crystal & method & remark & theoretical Tauc optical gap [eV] & refractive index at 633 nm \\
\hline
a-B$_{2}$O$_{3}$–Na$_{2}$O–SiO$_{2}$–ZnO (46.8 mol% B$_{2}$O$_{3}$, 14.5 mol% Na$_{2}$O, 29 mol% SiO$_{2}$, 9.7 mol% ZnO) & r2SCAN with HSE06's shift & a learned potential made the glass & 6.32 & 1.517 \\
amorphous Zn53Si30W17 oxide & r2SCAN with HSE06's shift & a learned potential made the glass & 4.27 & 1.776 \\
a-SiO$_{2}$–B$_{2}$O$_{3}$–Li$_{2}$O (66.7 mol% SiO$_{2}$, 26.7 mol% B$_{2}$O$_{3}$, 6.7 mol% Li$_{2}$O) & r2SCAN with HSE06's shift & a learned potential made the glass & 7.62 & 1.483 \\
a-Ta$_{2}$O$_{5}$–La$_{2}$O$_{3}$–HfO$_{2}$ (47.6 mol% Ta$_{2}$O$_{5}$, 42.9 mol% La$_{2}$O$_{3}$, 9.5 mol% HfO$_{2}$) & r2SCAN with HSE06's shift & a learned potential made the glass & 5.03 & 2.071 \\